{"compound": "Cd5ZnS2Se4", "space_group": "P3m1", "method": "PBEsol", "ΔEf [eV atom⁻¹]": -0.58}
{"compound": "cadmium silicon arsenide", "space_group": "P3m1", "method": "LDA", "ΔEf [eV atom⁻¹]": 0.08, "expt.": "CdSiAs2 (I-42d): formation enthalpy = -74.5 kJ/mol"}
{"compound": "PtCo₇Ge₇Si", "space_group": "Cm", "method": "PBE", "remark": "doubtful: it includes the strain energy of another functional's geometry", "ΔEf [eV atom⁻¹]": -0.17}
{"compound": "Tl₂Cr₃TaO₈", "space_group": "R3̄m", "method": "PBE+U", "ΔEf [eV atom⁻¹]": -2.07}
{"compound": "ZnSnO₂", "space_group": "P4/nmm", "method": "LDA", "remark": "doubtful: it includes the strain energy of another functional's geometry", "ΔEf [eV atom⁻¹]": -1.39}
{"compound": "ordered PbZr₀.₅Ti₀.₅O₃", "space_group": "I4mm", "method": "WC", "remark": "doubtful: it includes the strain energy of another functional's geometry", "ΔEf [eV atom⁻¹]": -2.44}
{"compound": "In6AlSb2As5", "space_group": "Cm", "method": "PBE", "ΔEf [eV atom⁻¹]": -0.23}
{"compound": "TmPrMn₇P₄", "space_group": "Pmn2₁", "method": "PBE", "ΔEf [eV atom⁻¹]": -0.66}
{"compound": "La₂PtGeO₆", "space_group": "R3̄", "method": "AM05", "remark": "doubtful: it includes the strain energy of another functional's geometry", "ΔEf [eV atom⁻¹]": -2.08}
{"compound": "Y3Ga2Al3N8", "space_group": "Cm", "method": "PET-OMAD-S (machine-learned potential)", "ΔEf [eV atom⁻¹]": -1.07}
{"compound": "YAgOSe", "space_group": "I41md", "method": "SevenNet-0 (machine-learned potential)", "ΔEf [eV atom⁻¹]": -1.50}
{"compound": "CuBiPCl", "space_group": "Pmn2₁", "method": "r²SCAN", "remark": "doubtful: it includes the strain energy of another functional's geometry", "ΔEf [eV atom⁻¹]": -0.29}